First-principles data

1. Be2PbSnSeTe3 [Pm]: BEEF-vdW (remark: doubtful: the gap is so narrow that the bands may be inverted) me* 0.26 m_0
2. YAgFr2Br2Cl4 [I4/mmm]: TM me* 0.34 m_0
3. SnCdCuAgS4 [I-4]: r2SCAN+rVV10 me* 0.08 m_0
4. SnZnTeO6 [P312]: PBEsol+D3(BJ)+U me* 0.23 m_0
5. ordered LaTa0.5Nb0.5Se4 [C2]: DFT-r2SCAN me* 0.46 m_0
6. Li3NaCs2F6 [C2]: DFT-PBEsol me* 0.52 m_0
7. Hf4PdPt3Ge4 [P-43m]: DFT-r2SCAN me* 0.83 m_0
8. NaRbSe [P4/nmm]: TASK me* 0.33 m_0